DFT results

PET-OMat-S (machine-learned potential) predicts that CaHoPd2 [Fm-3m] (+3% biaxial strain in the (001) plane) (remark: not the ground state) has an energy relative to the unstrained cell of 13.59 meV/atom and a mean in-plane stress, positive in tension of 3.321 GPa. PBE+U predicts that V2KF7 [Cmmm, orthorhombic] has an energy of formation of -3.2 eV per atom. GGA-PBEsol gives Al2Hf3Ba3 [P-4m2, tetragonal] (external pressure of 3 GPa) a density of states within about 0.2 eV of the Fermi level of 1.203 states/eV per atom. mBJ gives Ti2HfSiO8 [Pmmm, orthorhombic] a hole mass (harmonic mean over directions) of 2.711 m_e. GGA-PBE gives Ni2Ca5Sb [I4/mcm, tetragonal] a volume of 27 Å³ per atom. vdW-DF2 predicts that TiGe3O8 [C2/m, monoclinic] has a volume of 11 Å³ per atom. r²SCAN gives Sn5Se2Te3 [R-3m] a volume of 30 Å³ per atom. GGA-PBE gives In3Al2As3Sb2 [R3m] an energy of formation of -0.2 eV per atom. GGA-PBE gives AlNb2C MAX phase (external pressure of 12 GPa) a density of states within about 0.2 eV of the Fermi level of 0.368 states/eV per atom. MACE-MPA-0 (machine-learned potential) predicts that Sn4Ni3Co [P2/m, monoclinic] has a bulk modulus of 109 GPa. SevenNet-l3i5 (machine-learned potential) gives Ru4Rh2CoNiAl8 [Cmmm] a volume of 13 Å³ per atom. r²SCAN+rVV10 gives Co7Mn [P4/mmm, tetragonal] (+3% equibiaxial strain in (001)) a net moment of 2.0 μB per atom. rev-vdW-DF2 gives alpha-Ti [P63/mmc, hexagonal] (-1.6% equibiaxial strain in (10-10)) a calculated band gap of 0.0 eV. Measurements on unstrained Ti (P63/mmc) find a band gap of 0 eV (a metal, no gap). GGA-PBE gives a sheet of Zr3Se5S an electron affinity of 5.1 eV. r²SCAN predicts that ordered Co2Si0.75Ge0.25 [Pm, monoclinic] (ferromagnetic) has a net moment of 0.5 μB per atom. GGA-PBE gives Ta2AlLaS8 [Cm, monoclinic] (-1% equibiaxial strain in (001)) a volume of 24 Å³ per atom.